Calculated properties

[LAK on r2SCAN+rVV10 geometries] 2H-MoSe₂:Re (P63/mmc, 12.5% Mo-site substitution, [Re] = 2.0×10²¹ cm⁻³), bulk layered crystal, periodic array of neutral dopants, at the undoped r2SCAN+rVV10 lattice, no spin-orbit coupling (remark: the same calculation in HSE06 missed its lab check): calculated ΔE_g on doping (host-like band edges) = -0.006 eV
[r2SCAN meta-GGA] nickel monoaluminide (Pm3̄m, No. 221), unsupported (110) film with a thickness of 0.61 nm, made, 3 atomic layers, with 8.6 Cl atoms/nm² adsorbed in an ordered layer on the top face (remark: this method missed its lab check on elements' work functions): mean work function φ (upper and lower surfaces) = 4.69 eV